Formula  Symmetry  System  Functional  Remark  σp(T = 300 K) for direct multiphonon capture of a hole at a defect of charge -2 [cm²]  σp(T = 150 K) for direct multiphonon capture of a hole at a defect of charge -2 [cm²]  σp(T = 450 K) for direct multiphonon capture of a hole at a defect of charge -2 [cm²]  Cp (300 K, direct multiphonon capture, defect charge q = -2 before capture) [cm³/s]  Activation energy of the hole capture cross section near 300 K for charge state -2 [eV]
monoclinic hafnium oxide  P21/c  scandium–hydrogen defect pair (Sc_Hf–H_i), net magnetization 1 μB (q = -1), 0 μB (q = -2)  HSE06 + one-dimensional multiphonon theory  one charge is never the lowest (negative U); the pair isn't bound at some charges; one vibration describes it poorly; the host also self-traps holes; other routes probably dominate; such values missed their lab check badly, and real capture can be far faster  9.1e-19  7.9e-19  2e-18  6e-12  0.03